First-principles data

We ran r2SCAN+rVV10 on monoclinic Bi4Te4SeS (P2/m) and found that its average Bi-site bond length (6 nearest neighbors) is 3.044 angstrom. We ran r2SCAN on monoclinic Sc6InBi2S3 (C2/m) and found that its average Bi-site bond length (6 nearest neighbors) is 3.061 angstrom.